ordered WS1.5Se0.5 (P-6m2, no. 187), P-6m2-ordered, unlike-pair fraction 20% / HSE06@PBE / computed energy band gap: 0.99 eV
RuPtGa2 (P4/mmm) / SCAN / D(E_F): 0.224 states/eV per atom / mean magnitude of the group velocity on the Fermi surface: 7.907 10⁵ m/s
WZrS3Se (P3m1), at 6 GPa / rev-vdW-DF2 / DOS within ~0.2 eV of E_F: 0.278 states/eV per atom
TaHfN2 (P4/mmm, no. 123) / PBEsol / mean atomic volume: 10.9 A^3/atom
MoTi3N2 (Imm2, no. 44) / PET-OMAD-S (machine-learned potential) / lowest ω_opt(Γ) (< 0 if imaginary): 197.2 1/cm
ScGaO3 (C2/m) / PBE / electron band mass: 0.45 mₑ
platinum(IV) selenide (P-3m1, no. 164), keeping the PtS2 lattice / vdW-DF-cx (remark: doubtful) / mean magnitude of the group velocity on the Fermi surface: 5.132 10⁵ m/s
AuMg4As3 (P-6m2) / PBEsol / E_f: -0.27 eV atom⁻¹
Pb3Si3C4Ge2 (P3m1, no. 156) / LDA / DOS within ~0.4 eV of E_F: 0.184 states/eV per atom
IrCo3Si4 (R3) / PBEsol / volumetric mass density: 8.830 g/cm^3 / mean nearest-neighbour distance: 2.326 Å / cell parameter a: 6.342 Å / lattice parameter c: 7.796 Å / avg. NN distance at the Ir site (13 neighbors): 2.598 Å
PbCaH4 (P-6m2, no. 187) / PET-MAD-S 1.6 (machine-learned potential) (remark: doubtful: it relaxed to a cell whose proportions differ from the given one's by over 8%) / mean atomic volume: 12.0 A^3/atom
AlZnMn6C2 (P4/mmm, no. 123) / PBEsol / net spin moment: 0.94 μB per atom
AlMo3C2 MAX phase / r2SCAN+rVV10 (remark: doubtful: it includes the strain energy of another functional's geometry) / E_f: -0.07 eV atom⁻¹
Li2O (Fm-3m), +0.8% biaxial strain in the (111) plane / PBEsol / cell parameter a: 4.603 Å / volumetric mass density: 2.035 g/cm^3 / mean nearest-neighbour distance: 1.978 Å / smallest first-neighbour distance of oxygen: 1.978 Å / first-shell O bond distance (max.): 1.998 Å / lattice strain Δd/d_0 of the (111) planes: -0.446 %; vs expt.: unstrained Li2O (Fm-3m): density = 2.02 g/cm³; unstrained Li2O (fluorite, Fm-3m): a = 4.613 Å
GePbC2 (P-6m2, no. 187) / r2SCAN+rVV10 / lowest ω_opt(Γ) (< 0 if imaginary): -275.7 1/cm
SnCoCuAg (F-43m, no. 216), at 7.5 GPa / r2SCAN (remark: doubtful) / largest local spin magnetic moment μ_spin: 1.541 Bohr magnetons
Sn2Cu3Au3 (P-6m2, no. 187), -1% equibiaxial strain in (0001) / PET-OMat-S (machine-learned potential) / mean atomic volume: 17.4 A^3/atom
Li2Mg3As2Te (P4/mmm) / PBE / mean atomic volume: 20.6 A^3/atom
TiSiC2 (P3m1, no. 156), uniaxial strain ∥ [1-100]: -2.4% / PBE / cell parameter a: 3.160 Å / lattice parameter c: 10.65 Å / volumetric mass density: 3.549 g/cm^3 / mean nearest-neighbour distance: 1.928 Å / smallest first-neighbour distance of titanium: 1.979 Å / first-shell Ti bond distance (max.): 2.098 Å
Fe4TbLu (F-43m, no. 216) / PBEsol / E_f: -0.14 eV atom⁻¹
HfSi3C4 (P3m1, no. 156) / r2SCAN+rVV10 (remark: doubtful) / electron band mass: 0.81 mₑ
Ni2InSb (Pmm2), at 4 GPa / r2SCAN / DOS within ~0.2 eV of E_F: 0.378 states/eV per atom / mean magnitude of the group velocity on the Fermi surface: 5.371 10⁵ m/s
Li2SbOF5 (P31, no. 144), -1.6% equibiaxial strain in (0001) / PBE / computed energy band gap: 2.54 eV
MgGaInO4 (R3m, no. 160) / PBEsol / volumetric mass density: 5.542 g/cm^3 / mean nearest-neighbour distance: 1.988 Å / cell parameter a: 3.345 Å / lattice parameter c: 25.30 Å / avg. NN distance at the Mg site (4 neighbors): 1.984 Å
Au3Zn (Pm-3m) / PBEsol / bulk modulus B_0: 159 GPa
In2Ag8AuSb (Amm2, no. 38), +1.6% equibiaxial strain in (001) / MACE-MPA-0 (machine-learned potential) / mean atomic volume: 19.8 A^3/atom
AlGa4P2As3 (R3m, no. 160) / LDA / E_f: -0.38 eV atom⁻¹
Mn2PtRu (F-43m, no. 216), keeping the FePtMn2 lattice / PBE (remark: doubtful) / net spin moment: 1.05 μB per atom
PtMo (P-6m2, no. 187) / PBE / DOS within ~0.2 eV of E_F: 0.784 states/eV per atom / mean magnitude of the group velocity on the Fermi surface: 5.531 10⁵ m/s
TaMo2S5Se, 2D sheet / PET-OMat-S (machine-learned potential) / E_f: -0.92 eV atom⁻¹
Hf2GeSiO8 (I-4, no. 82) / HSE06@PBE / computed energy band gap: 6.53 eV
Al3P2As (P3m1, no. 156) / LDA / computed energy band gap: 1.30 eV